DFT results

[Stillinger-Weber (force field)] Zn₂STe (P4̄m2), -1.5% biaxial strain in the (110) plane: strain energy per atom = 3.497 meV atom⁻¹, ⟨σ_∥⟩ (tension positive) = -1.570 GPa
[MACE-MPA-0 (machine-learned potential)] ZrWN2 (P-6), -1.5% biaxial strain in the (10-10) plane: strain energy per atom = -2.375 meV atom⁻¹, ⟨σ_∥⟩ (tension positive) = -1.232 GPa
[r2SCAN+D3(BJ)] MoSiC₂ (P6₃mc), +2% biaxial strain in the (0001) plane: strain energy per atom = 13.35 meV atom⁻¹, ⟨σ_∥⟩ (tension positive) = 9.087 GPa
[PET-OMat-S (machine-learned potential)] WRuP₂ (Pmn2₁), +3% shear strain between [100] and [001]: strain energy per atom = 3.988 meV atom⁻¹, shear component of the stress tensor = 2.999 GPa
[LDA] Ga₃AsSb₂ (I4̄m2), -3% biaxial strain in the (001) plane (remark: doubtful): strain energy per atom = 15.62 meV atom⁻¹
[Tersoff (force field)] zinc-blende SiGe, -2% uniaxial strain along [111]: strain energy per atom = 4.455 meV atom⁻¹, axial stress under uniaxial loading (tensile positive) = -3.359 GPa
[PBE+D3(BJ)] Ga₄TeSe₃ (P3m1), -2% biaxial strain in the (0001) plane: strain energy per atom = 6.974 meV atom⁻¹, ⟨σ_∥⟩ (tension positive) = -2.237 GPa
[GGA-PBE] In₃PAsSb (Cm), -3.6% biaxial strain in the (001) plane: strain energy per atom = 20.80 meV atom⁻¹, ⟨σ_∥⟩ (tension positive) = -3.101 GPa
[SevenNet-l3i5 (machine-learned potential)] SnGeO₄ (Cmmm), +3% biaxial strain in the (001) plane: strain energy per atom = 16.35 meV atom⁻¹, ⟨σ_∥⟩ (tension positive) = 7.339 GPa
[PET-OMAD-S (machine-learned potential)] NiPS₃, nanosheet, +3% biaxial strain in its plane: strain energy per atom = 17.09 meV atom⁻¹, avg. in-plane σ_2D (tension > 0) = 3.063 N/m
[SevenNet-l3i5 (machine-learned potential)] Au2SrSnO4 (P-3m1), +2.4% biaxial strain in the (10-10) plane: strain energy per atom = 7.983 meV atom⁻¹, ⟨σ_∥⟩ (tension positive) = 2.939 GPa
[GGA-PBE] Ti₃CN₂ (P3̄m1), +1.5% biaxial strain in the (11-20) plane, other dimensions held: strain energy per atom = 8.548 meV atom⁻¹, ⟨σ_∥⟩ (tension positive) = 9.146 GPa
[LDA] Zn₂SSe (P3m1), -1.5% biaxial strain in the (0001) plane: strain energy per atom = 4.751 meV atom⁻¹, ⟨σ_∥⟩ (tension positive) = -2.411 GPa
[MACE-MPA-0+D3(BJ) (machine-learned potential)] Sr₆PbSnO₂ (P4/mmm), -1% uniaxial strain along [100]: strain energy per atom = 0.701 meV atom⁻¹, axial stress under uniaxial loading (tensile positive) = -0.842 GPa
[PET-OMat-S (machine-learned potential)] MnFeAl₂ (P4/mmm), -1% uniaxial strain along [100]: strain energy per atom = 0.666 meV atom⁻¹, axial stress under uniaxial loading (tensile positive) = -1.693 GPa
[rigid-ion Morse (force field)] Ba₂SnTiO₆ (Fm3̄m), -3% uniaxial strain along [110]: strain energy per atom = 9.482 meV atom⁻¹, axial stress under uniaxial loading (tensile positive) = -7.690 GPa